Calculated properties

We ran r²SCAN+rVV10 on the reaction Si-H + HCl → Si-Cl + H2 of one molecule with one Si-H bond in amorphous hydrogenated silicon carbonitride (a-SiCN:H) containing 21 at.% hydrogen (Si$_{46}$N$_{32}$C$_{26}$H$_{28}$ model) (at one 1.5 Å bond picked as typical, with the attacked Si bonded to H at 1.50, C at 1.82, C at 1.84 and C at 1.88 Å, and the leaving H to 1 Si, with the molecule beside it, before it reacts) (remark: the glass is a bond-switching model; other bonds change too) and found that its distance from the attacked Si to the leaving H is 1.49 Å, its distance from the attacked Si to the molecule's Cl is 3.58 Å, its distance from the molecule's Cl to the transferred H is 1.29 Å and its distance from the leaving H to the transferred H is 2.04 Å. When the ($\mathrm{C_{O}}$–$\mathrm{Ga_{Al}}$) defect complex in α-Al$_2$O$_3$ (charge +1, spin 1/2, about C1 symmetry, nucleus: O with 1 C at 1.52 Å and 3 Al at 1.86 to 2.08 Å, 1.52 Å from the atom with the most spin) is calculated with HSE06 (remark: this charge is never the stable one), the net p spin on the atom (in its PAW sphere) is 0.022 electrons. When the reaction O-H* + Si(OEt)4 + H2O → O-Si(OEt)3* + EtOH + H2O (first ligand exchange) on SiO$_2$(101) (α-cristobalite, 4.9 single silanols/nm²) (in-plane supercell area of 1.63 nm²) is calculated with HSE06-D3(BJ)//r²SCAN+rVV10, the lowest unoccupied level of the slab (after the step, with any gaseous product gone, relative to vacuum) is -0.79 eV. We ran r²SCAN + T-matrix and Boltzmann transport on $\mathrm{As_{Si}}$ in beta-Si$_3$N$_4$ (orientationally averaged, 1×10²⁰ cm⁻³ defects in the -3 charge state, As displaced on relaxation into an interstitial–vacancy-like pair, without phonon–carrier scattering) (remark: this method missed its lab check on dopants that give free carriers; the defect's scattering is probably a little low; this method makes the pure crystal's conductivity far too high; a defect's relative effect may be much too large) and found that its reduction of the lattice thermal conductivity at 300 K is 69 %. We ran r²SCAN+rVV10 on the etch step CHF3(g) → CF2 (near the surface, with no covalent bond to it) + F (on 2 Zr) + H (on 1 O) (CHF3 breaking its C-F bond) on clean monoclinic ZrO$_2$(001) surface (surface area of 1.07 nm² per cell) (remark: other bonds change too; the surface is metastable, as it has a lower form) and found that its zero-point correction to the activation barrier (from the adsorbed state) is -0.18 eV and its zero-point correction to the transition-state energy (relative to the separated reactants) is -0.15 eV. When a surface O atom (bonded to H and 3 Hf; 3.5 Å below the adsorbate-free surface's top heavy atom) beside reacted HCOOH (split into CHO2 (on Hf) and H (on O)) on amorphous HfO2 with 6.7 F per nm² (coverage 0.84 per nm²) is calculated with PBEsol ΔSCF on r²SCAN+rVV10 geometries (remark: its lab check passed, but had no case like this; one small patch, and a learned potential made the glass; the surface is metastable, as it has a lower form; other products may be lower), the core-level O 1s binding energy (from the vacuum level of the adsorbate-free surface, calibrated to one measured line) is 537.90 eV and the core-level O 1s binding-energy shift (relative to the substrate's own line) is 2.13 eV. We ran RPBE//rev-vdW-DF2 on Co(tmeda)Cl2 adsorbed on Co/Si-terminated CoSi(100) precovered with 3.8 I per nm² (1.56 nm² cell, tmeda: tetramethylethylenediamine) (remark: the same calculation in rev-vdW-DF2 missed its lab check on clean surfaces; the search may have missed a lower arrangement of the layer; it binds differently on the clean surface) and found that its change in adsorption energy from the clean surface (positive if weaker) is 1.11 eV. We ran harmonic transition-state theory on optB88-vdW//rev-vdW-DF2 on the reaction Al(N(CH3)2)2(Cp)* → Al(N(CH3)2)2* + (Cp)* on Al-terminated D023-ZrAl3(110) (remark: the same calculation in rev-vdW-DF2 missed its lab check on barriers) and found that its log10 of the forward rate constant in s⁻¹ (200 °C) is 7.3, its log10 of the forward rate constant in s⁻¹ (300 °C) is 8.3, its log10 of the forward rate constant in s⁻¹ (400 °C) is 9.0, its log10 of the backward rate constant in s⁻¹ (300 °C, per site at unit coverages) is 5.3 and its log10 of the reaction probability per collision from the gas (300 °C) is 0.0. When the band of the Mo-O stretch of O bonded to Mo (mixed with the bend of NH bonded to Al and Mo; the higher in wavenumber of 2 such; one mode per cell) at the reacting site after the step N-H* + MoO2Cl2 → N-MoO2Cl* + HCl on AlN(10-10), with one NH2 on each top Al and one H on each top N (0.9 nm² cell) is calculated with rev-vdW-DF2 (remark: not checked against measurements; the product may have lower forms), the infrared intensity (per cell, field normal to the surface) is 0.4 km/mol. When interstitial P in MgO (space group Fm-3m) (charge -1, no free-carrier scattering, 1e20 defects/cm³) is calculated with r²SCAN + T-matrix and Boltzmann transport (remark: this method missed its lab check on dopants that give free carriers; the defect's scattering is probably a little low), the lattice thermal conductivity at 300 K (with only the defect's force-constant change, as if it had no mass) is 30.6 W/(m K). We ran HSE06 ΔSCF on r²SCAN geometries on Be on Si's site next to F on C's site in 4H-SiC (space group P63mc) (4H polytype, charge -1, on the C site with 4 Si at 1.89 Å and the Si site with 4 C at 1.89 to 1.90 Å, atom: Be with 3 C at 1.81 to 1.86 Å and 1 F at 1.93 Å, part of the defect) (remark: such values missed their lab check, which had only other elements) and found that its core-level Be 1s binding-energy shift (relative to Be on Si's site at charge -2) is 1.33 eV. When H interstitial in amorphous In-Ga-O (In:Ga = 3:1) (Δμ = 0 relative to ½H$_2$, E$_F$ = CBM, sample 2 with 180 atoms) is calculated with HSE06 (relaxed in HSE06) (remark: a learned potential made the glass; the activation energy is too high, to judge by measurements), the lowest formation energy plus long-range migration barrier (charge +1) is -0.05 eV. When tetragonal (P42/nmc) HfO2 with Nd on 6.25% of the cation sites and compensating vacancies on 1.56% of the O sites (clamped to the polar phase's (111) plane at +2% biaxial strain, in its own lowest orientation, one quasi-random Hf30Nd2O63 cell) is calculated with HSE06 on r²SCAN+rVV10 geometries (remark: not checked against measurements; the tetragonal cell is distorted, and is tetragonal only on average; 4f levels left out), the highest filled level relative to the polar Pca21 film's (aligned at the anions) is -0.04 eV and the lowest empty level relative to the polar Pca21 film's (aligned at the anions) is 1.02 eV. We ran optB88-vdW on rev-vdW-DF2 geometries on an ordered monolayer of the carboxylic acid C13H26O2 (R-COOH → RCOO* + ½ H2, R = dodecyl) on (0001) face of bare rhenium (grafting density 4.36 molecules/nm², 2 per simulation cell) (remark: not checked against measurements; noisy by about 0.05 eV) and found that its work function of the uncoated surface is 5.26 eV. We ran r2SCAN on an O atom (bonded to 2 Ga and 1 Zn; 2.46 Å from the defect) at interstitial H (charge +1; as a hydroxyl; nearest metals Ga at 2.3 Å, Zn at 2.4 Å, Ga at 2.5 Å, Ga at 2.5 Å and Zn at 2.6 Å) in gallium zinc oxide (amorphous, 2 Ga per 1 Zn) (remark: not checked against measurements; a learned potential made the glass; without the cell's charged background, about 0.2 eV higher per unit of positive charge; with the core hole its sign may differ) and found that its initial-state O 1s binding-energy shift (relative to its element's mean in the defect-free film) is -0.47 eV and its initial-state O 1s binding-energy shift (relative to the same atom without the defect) is -0.07 eV. When the oxygen vacancy near the interface between Al$_2$O$_3$ and In-terminated InP(001) (5.8 Å into the amorphous Al2O3 from interface 2, the lower cation-terminated (001) face of InP against Al2O3, at a site bonded to 3 Al) is calculated with HSE06 (remark: one site in one model; a nearby site is lower; a lower state of another sort isn't counted; not converged with the cell's size; a lower structure may be missing; this method missed its lab check; includes rebonding), the mass-weighted displacement ΔQ between the charge states (+2/+1) is 12.8 amu^½ Å. When a C atom (in C2H6In; bonded to 3 H and In; C-In 2.17 Å) of the adsorbed product of the step O-H* + InMe3 → O-InMe2* + CH4 on hydroxylated bixbyite Y2O3(111), with 3.1 bridging OH per nm² (coverage 0.52 per nm²) is calculated with r²SCAN+rVV10 (remark: the product may have lower forms), the bond length C-H is 1.09 Å and the height above the adsorbate-free surface's top heavy atom is 2.2 Å. We ran HSE06 on r²SCAN geometries on an O atom (bonded to 2 In and 1 Ga; 3.92 Å from the defect) at interstitial H (charge -1; as H on metal; nearest metals In at 1.9 Å, In at 2.0 Å, Ga at 2.7 Å, In at 3.1 Å and Zn at 3.2 Å) in amorphous In-Ga-Zn oxide (In:Ga:Zn = 2:3:1) (remark: such values missed their lab check; a learned potential made the glass; usually not the lowest form at this charge; includes a lasting rearrangement of the glass) and found that its quadrupole coupling C_Q of ¹⁷O is 5.14 MHz. We ran HISS on $\mathrm{As_{i}}$ in zinc-blende GaAs (spin-polarized, total moment 0 μB at charge state +1 and 1 μB at charge state 0, not the lowest-energy structure but a metastable one at charge state +1) (remark: other motions may carry the capture; such barriers missed their lab check, and real ones can be far lower) and found that its Marcus capture barrier (electron capture at charge +1) is 1.15 eV. We ran r2SCAN on an O atom (bonded to 1 In and 3 Zn; 3.19 Å from the defect) at interstitial H (charge -1; as a hydroxyl; nearest metals Zn at 2.4 Å, Zn at 2.5 Å, In at 2.9 Å, Zn at 3.0 Å and In at 3.1 Å) in amorphous In-Zn oxide (In:Zn = 1:2) (remark: such values missed their lab check; a learned potential made the glass; it may ionize in a larger cell; metals trap two of the electrons, and in HSE06 such forms are almost never as stable as charge +1; includes a lasting rearrangement of the glass) and found that its quadrupole coupling C_Q of ¹⁷O is -2.64 MHz and its field-gradient asymmetry η is 0.56. When I abstraction from adsorbed SiI$_2$N(C(CH$_3$)(NCH(CH$_3$)$_2$))(CH(CH$_3$)$_2$) to give adsorbed SiIN(C(CH$_3$)(NCH(CH$_3$)$_2$))(CH(CH$_3$)$_2$) and adsorbed I on the Ni/Si-terminated NiSi(010) surface (axes b < a < c) is calculated with harmonic transition-state theory on rev-vdW-DF2 (remark: this method missed its lab check on barriers), the log10 of the forward rate constant in s⁻¹ (200 °C) is 12.5, the log10 of the forward rate constant in s⁻¹ (300 °C) is 12.6, the log10 of the forward rate constant in s⁻¹ (400 °C) is 12.7 and the log10 of the backward rate constant in s⁻¹ (300 °C, per site at unit coverages) is 5.2. We ran HISS on an O-vacancy defect with NH added, near the a-Al$_2$O$_3$/a-In$_3$GaZn$_2$O$_8$ heterointerface (a-In$_3$GaZn$_2$O$_8$ side of interface 1, d = 0.4 Å) (remark: one site in one model; a lower structure may be missing; the passivant doesn't stay bonded at the defect; includes a wider rearrangement of the stack; an unsure charge correction; not checked against measurements) and found that its passivation reaction energy (negative if exothermic) exchanging atoms with N2 molecules and H2 molecules (Fermi level at mid-gap of amorphous In3GaZn2O8) is 0.54 eV and its passivation reaction energy (negative if exothermic) from NH3, releasing H2 (Fermi level at mid-gap of amorphous In3GaZn2O8) is 1.77 eV. When a Zn atom (neighbours O at 1.94, 2.00 and 2.09 Å; H at 1.53 Å; nearest metal Ga at 3.02 Å; 1.53 Å from the defect) at an O vacancy holding two H (charge 0; as two H on metals; the missing O was bonded to 1 In, 1 Ga and 1 Zn; nearest metals Ga at 1.8 Å, Zn at 1.9 Å, In at 2.2 Å, Ga at 3.2 Å and Ga at 3.5 Å) in non-crystalline In–Ga–Zn oxide with [In]:[Ga]:[Zn] = 3:2:1 is calculated with LAK on r²SCAN geometries (remark: such values missed their lab check; a learned potential made the glass), the quadrupole coupling C_Q of ⁶⁷Zn is -31.7 MHz and the field-gradient asymmetry η is 0.80. When the ($\mathrm{Ca_{Ga}}$–$\mathrm{Fe_{Ga}}$) defect complex in wurtzite GaN (q = +1, S = 5/2, approximate Cs symmetry) is calculated with HSE06 (remark: the ground state is unsure), the net spin on all the Ca atoms is 0.04 electrons, the net spin on all the Fe atoms is 3.67 electrons, the net spin on all the Ga atoms is 0.09 electrons and the net spin on all the N atoms is 1.20 electrons. When Mn replacing Al at the Σ = 11 (113)[1-10] symmetrical tilt grain boundary in Cu3Au-type Al$_3$Sc (solute coverage 1.81 atoms/nm²) is calculated with r²SCAN + Landauer transport (remark: this method missed its lab check on pure metals' clean boundaries; the functionals differ widely on the added resistance; what a magnetic solute adds depends strongly on the functional; may not be converged), the specific resistance added to the clean boundary's is -0.18 fΩ m², the specific resistance is 1.56 fΩ m², the mean electron reflection probability is 47.1 % and the Landauer conductance per area is 0.3025 ×10¹⁵ S/m². When an O atom (of a hydroxyl; neighbours Ga at 1.87 Å (which has 4 O), Zn at 2.02 Å (4 O); H at 0.970 Å; 0.97 Å from the defect) at interstitial H (charge +1; as a hydroxyl; nearest metals Ga at 2.5 Å, Zn at 2.5 Å, Zn at 2.6 Å, In at 2.8 Å and Ga at 3.0 Å) in non-crystalline In–Ga–Zn oxide with [In]:[Ga]:[Zn] = 1:2:1 is calculated with HSE06 on r²SCAN geometries (remark: such values missed their lab check; a learned potential made the glass; the sign means little, as η is near 1), the quadrupole coupling C_Q of ¹⁷O is 7.27 MHz and the field-gradient asymmetry η is 0.95. We ran r2SCAN on interstitial Fe diffusion in cubic BN (path: the lowest for long-range travel, charge 0) (remark: a rival form or path lies close; not checked against measurements) and found that its migration volume (positive if pressure raises the barrier) is 1.1 Å³, its slope of the migration barrier with tensile biaxial strain in the (001) plane (minimum over orientations) is -101 meV/%, its slope of the migration barrier with tensile biaxial strain in the (001) plane (maximum over orientations) is 31 meV/%, its slope of the migration barrier with tensile strain under uniaxial stress along [110] (minimum over orientations) is -225 meV/% and its slope of the migration barrier with tensile strain under uniaxial stress along [110] (maximum over orientations) is 124 meV/%. We ran r2SCAN on diffusion of Nb-site In via Nb vacancies in body-centered cubic Nb (path: the lowest for long-range travel) and found that its migration barrier is 0.65 eV. When thermal ALD of HfSi on Si-terminated HfSi(210) (axes b < c < a) from HfI$_4$, then Si$_2$Cl$_6$, then H$_2$ (doses: 10 Pa for 2 s then 100 Pa for 10 s then 100 Pa for 10 s, with 5 s purges) is calculated with a mean-field microkinetic model on optB88-vdW//rev-vdW-DF2 (worse than guessing on published processes) (remark: this model missed its lab check; some by-products' volatility is assumed; no growth of HfSi, with solid HfCl3 favoured; that may be false, as this functional puts deposition too far uphill), the net Hf growth per cycle (100 °C) is 0.00 atoms/nm², the net Si growth per cycle (100 °C) is -0.0085 atoms/nm², the net Hf growth per cycle (200 °C) is 0.00 atoms/nm² and the net Si growth per cycle (200 °C) is 0.00 atoms/nm². When CdTe (F-43m) with Al on 1.56% of the Cd sites (2.3×10²⁰ cm⁻³) (periodic array of neutral dopants, at the undoped r2SCAN+rVV10 lattice, no spin-orbit coupling) is calculated with LAK on r²SCAN geometries (remark: the same calculation in HSE06 missed its lab check), the Fermi level above the valence band edge is 2.119 eV, the rise of the absorption edge is 0.781 eV, the optical effective mass of the electrons is 0.279 m_e and the unscreened plasma energy is 1.06 eV. We ran HSE06 on r²SCAN geometries on a Zn atom (bonded to 4 O at 1.95 to 2.03 Å) in gallium zinc oxide (amorphous, 1 Ga per 5 Zn) (defect-free quenched configuration #7) (remark: such values missed their lab check; a learned potential made the glass) and found that its quadrupole coupling C_Q of ⁶⁷Zn is 11.8 MHz. When the V_O + 2H defect close to the orthorhombic Hf$_{0.5}$Zr$_{0.5}$O$_2$(100)/amorphous Al$_2$O$_3$ interface (a-Al$_2$O$_3$ side of interface 1, d = 0.0 Å) is calculated with HSE06 (remark: one site in one model; this method missed its lab check), the transition level above valence band of orthorhombic Hf0.5Zr0.5O2 (+2/0) is 4.09 eV.